formula & symmetry & case & theory & result \\
\hline
InAl3As4 & P-43m & interstitial Ar, an ordered alloy & r2SCAN & distance from the Ar atom to its nearest neighbour, Al (charge +2) 2.59 Å; distance from the Ar atom to its nearest neighbour, Al (charge 0) 2.63 Å \\
ordered Ga0.875Al0.125As & #216 & argon interstitial defect, an ordered alloy & HSE06 & distance from the Ar atom to its nearest neighbour, Al (charge 0) 2.54 Å \\